* InGaZnO$_4$ (P2/m), substitutional Se on the O site (SeO), Ga and Zn ordered in rows, charge +1, spin 1/2, on the O site with 2 Ga and 2 Zn at a mean 2.03 Å, about Cs symmetry, nucleus: In with 6 O at 2.13 to 2.25 Å, 4.65 Å from the atom with the most spin, mean of 2 alike: HSE06 hybrid DFT (remark: this charge is never the stable one) indium-115 quadrupole coupling constant eQV_zz/h 205 MHz, quadrupolar asymmetry parameter η$_Q$ 0.53, ∫(ρ↑ − ρ↓) dV over the atom's Voronoi cell 0.000 electrons, s-projected spin magnetization within the atom's PAW sphere -0.001 electrons, d-orbital spin population in the atom's PAW sphere 0.001 electrons